Task: estimate the TASK on r2SCAN geometries result for GaAs (F-43m) with Zn on 1.56% of the Ga sites (3.4×10²⁰ cm⁻³) (periodic array of neutral dopants, at the undoped r2SCAN lattice, no spin-orbit coupling) (remark: not checked against measurements).
Answer: free-hole count per dopant 1

Q: What does r2SCAN+rVV10 give for a free-standing (-111) film of 6 cation layers cut from monoclinic (P21/c) Hf0.5Zr0.5O2 (Hf and Zr in alternate planes, bare, doped with 2 Gd for Hf and 1 O vacancy per 44 Å² cell, dopants in the second cation layer) (remark: not checked against measurements; includes a move of the O vacancy to the surface; the k-mesh can miss a band edge; 4f levels left out)?
A: The depth of the valence band maximum below the vacuum level of the face near the dopants is 6.47 eV, the IE (face away from the dopants) is 6.81 eV, the electron affinity Eea of the film face nearer the dopant atoms is 2.40 eV, the depth of the conduction band minimum below the vacuum level of the far face is 2.75 eV and the calculated Eg (counting any surface states) is 4.06 eV.